Task: estimate the r2SCAN result for MnNiCu₂ (No. 119).
Answer: DOS within ~0.2 eV of EF 0.364 states/eV per atom, mean carrier speed at the Fermi energy 6.378 10⁵ m/s, spin polarization ratio near the Fermi energy -13.50 % and maximum site-projected spin moment 3.815 μ_B

Q: What does HSE06 give for Sc₄ZrAg (No. 123)?
A: The DOS within ~0.2 eV of EF is 0.909 states/eV per atom.

Q: What does rev-vdW-DF2 give for HfTaGe (No. 129)?
A: The DOS within ~0.2 eV of EF is 0.392 states/eV per atom.

Task: estimate the HSE06 result for Hf₂Pt₃ (001) (No. 139) (7.3 Å thick) (remark: doubtful).
Answer: DOS within ~0.2 eV of EF 0.678 states/eV per atom

Task: estimate the rMS-RPBEl result for ZrIrAs (No. 187).
Answer: DOS within ~0.2 eV of EF 0.210 states/eV per atom and mean carrier speed at the Fermi energy 4.499 10⁵ m/s

Q: What does r2SCAN give for the (001) surface of Cu2Al (I41/amd) (16.7 Å film)?
A: The DOS within ~0.2 eV of EF is 0.265 states/eV per atom.

Q: What does PBEsol give for the (10-10) surface of Ti2Al (P63/mmc) (3.9 Å film)?
A: The DOS within ~0.2 eV of EF is 2.213 states/eV per atom.

Task: estimate the r2SCAN result for TiAl₅ (No. 12).
Answer: DOS within ~0.2 eV of EF 0.632 states/eV per atom

Q: What does PBEsol give for V₃Fe₂ (101) (No. 123) (11.2 Å thick) (remark: doubtful)?
A: The DOS within ~0.2 eV of EF is 1.171 states/eV per atom and the maximum site-projected spin moment is 0.867 μ_B.

Task: estimate the PBEsol result for BaMoFeP₂ (100) (No. 119) (3.9 Å thick).
Answer: DOS within ~0.2 eV of EF 0.913 states/eV per atom, spin polarization ratio near the Fermi energy 9.64 % and maximum site-projected spin moment 2.066 μ_B

Task: estimate the HSE06 result for Zr₃PdAu₂Zn₃ (10-10) (No. 189) (12.9 Å thick).
Answer: DOS within ~0.2 eV of EF 0.619 states/eV per atom

Task: estimate the r2SCAN result for the (010) surface of Ca3Ga2Ge2 (Immm) (4.4 Å film).
Answer: DOS within ~0.2 eV of EF 0.743 states/eV per atom

Q: What does PBEsol give for the (11-20) surface of HfV3In2C2 (P3m1) (7.6 Å film)?
A: The DOS within ~0.2 eV of EF is 0.676 states/eV per atom.

Task: estimate the HSE06 result for Ti₂NbPd (110) (No. 123) (4.5 Å thick).
Answer: DOS within ~0.2 eV of EF 0.927 states/eV per atom

Q: What does HSE06 give for the (100) surface of YCuSb2 (P4/nmm) (8.5 Å film)?
A: The DOS within ~0.2 eV of EF is 0.303 states/eV per atom.

Task: estimate the r2SCAN result for W₂Co (No. 140).
Answer: DOS within ~0.2 eV of EF 0.808 states/eV per atom

Task: estimate the HSE06 result for the (100) surface of Hf3NbCN2 (I4mm) (6.7 Å film).
Answer: DOS within ~0.2 eV of EF 0.327 states/eV per atom

Task: estimate the BEEF-vdW result for La₈AgSn₂ (100) (No. 12) (9.4 Å thick).
Answer: DOS within ~0.2 eV of EF 1.158 states/eV per atom

Q: What does GAM give for the (001) surface of TiAl8 (I4/mmm) (7.8 Å film)?
A: The DOS within ~0.2 eV of EF is 0.631 states/eV per atom.

Q: What does HSE06 give for YPt₂Si (100) (No. 62) (3.6 Å thick) (remark: doubtful)?
A: The DOS within ~0.2 eV of EF is 0.509 states/eV per atom.

Task: estimate the SCAN+rVV10 result for CoNi4Al5 (C2/m).
Answer: DOS within ~0.2 eV of EF 0.471 states/eV per atom

Task: estimate the HSE12s result for TiNbV (110) (No. 129) (8.9 Å thick).
Answer: DOS within ~0.2 eV of EF 1.176 states/eV per atom

Q: What does PBEsol give for K₂NbCl₂Br₄ (No. 12)?
A: The DOS within ~0.2 eV of EF is 1.001 states/eV per atom.

Task: estimate the r2SCAN+rVV10 result for Ti₂WAl (110) (No. 123) (6.8 Å thick).
Answer: DOS within ~0.2 eV of EF 1.155 states/eV per atom